Simulation summary

compound	symmetry	case	theory	band gap of the r2SCAN starting point for G0W0 [eV]
MoBO4	I41/amd	start: r²SCAN	DFT (r2SCAN)	0.82
FeSbO4	Cmmm	start: r²SCAN	DFT (r2SCAN)	1.59
γ-FeO(OH)	Cmc21	start: r²SCAN	DFT (r2SCAN)	1.45